Q: What does RPBE on rescaled rev-vdW-DF2 geometries give for subsurface N interstitial in Rh(111) (1.8 N atoms/nm², most stable site 2.15 to 4.3 Å deep) (remark: the same calculation in rev-vdW-DF2 missed its lab check on pure metals)?
A: The E<sub>abs</sub>(N) vs. NH<sub>3</sub>(g) − 3/2 H<sub>2</sub>(g) (exothermic if < 0) is 2.91 eV and the energy with respect to surface-adsorbed N is 2.23 eV.

Q: What does harmonic transition-state theory on optB88-vdW//rev-vdW-DF2 give for breakdown of MoO(OH)Br<sub>2</sub> already adsorbed on molybdenum (111) into MoOBr<sub>2</sub>* and OH* (remark: the same calculation in rev-vdW-DF2 missed its lab check on barriers)?
A: The log10 of the forward rate constant in s⁻¹ at 200 °C is 10.2, the log10 of the forward rate constant in s⁻¹ at 300 °C is 10.7, the log10 of the forward rate constant in s⁻¹ at 400 °C is 11.0 and the lg(k<sub>rev</sub>/s⁻¹) at 300 °C, site-normalised, unit coverages is 7.4.

Q: What does transition-state theory on rev-vdW-DF2//r2SCAN+rVV10 give for the reaction N-H* + HfCp(NMe2)3 → N-Hf(C5H5)(NMe2)2* + HNMe2 (HfCp(NMe2)3 = (cyclopentadienyl)tris(dimethylamido)hafnium) at a full inhibitor layer of acetic acid (bound by AcOH + NH2* → C2H3O2* + NH3; 4.3 per nm²), less one molecule per cell, on a-Si<sub>3</sub>N<sub>4</sub> with 4.3 NH<sub>2</sub>/nm² and 4.3 NH/nm² (1.16 nm² cell, gas at 10 Pa) (remark: not checked against measurements; its edge-sharing tetrahedra may be unusually reactive; one patch of a glass that a learned potential made; the slab has a lower form; with estimated vibrations)?
A: The log10 of net reaction events per site per second at 150 °C, disregarding competing reactions is -13.9, the log10 of net reaction events per site per second at 250 °C, disregarding competing reactions is -12.2 and the log10 of net reaction events per site per second at 350 °C, disregarding competing reactions is -11.0.

Task: estimate the PBE0-D3(BJ) result for the gas-phase reaction NbO(OEt)3 → NbO(OEt)2 + OEt (remark: not checked against measurements).
Answer: bond strength as the dissociation enthalpy at T = 298 K 430.3 kJ/mol and entropy of reaction, ΔS<sub>rxn</sub> (T = 298 K, P = 1 bar) 187 J/(mol K)